compound	symmetry	case	theory	remark	surface energy σ [J/m2]
GaInAsBi	P3m1	(11-20) surface plane, slab thickness = 6.5 Å	LDA	-	0.49
TiWSi4	F222	(110) surface plane, slab thickness = 6.0 Å	optB86b-vdW	doubtful: it includes the strain energy of another functional's geometry	2.69
CaC2-II	C2/c	(010) surface plane, slab thickness = 8.2 Å	GGA-PBE	doubtful: it includes the strain energy of another functional's geometry	0.82
ordered In0.2Al0.8Sb	R3m	(11-20) surface plane, slab thickness = 8.8 Å	LDA	doubtful: it includes the strain energy of another functional's geometry	0.65
MoGeSi	I4mm	(100) surface plane, slab thickness = 4.9 Å	GGA-PBE	-	2.10
ordered HgS0.5Te0.5	R3m	(11-20) surface plane, slab thickness = 8.8 Å	LDA	doubtful: it includes the strain energy of another functional's geometry	0.22
zinc-blende GaN	F-43m	(110) surface plane, slab thickness = 7.9 Å	MACE-MPA-0 (machine-learned potential)	-	1.55
HfZr2N3	C2/m	(010) surface, 14.4 Å film	r²SCAN	doubtful: it includes the strain energy of another functional's geometry	2.91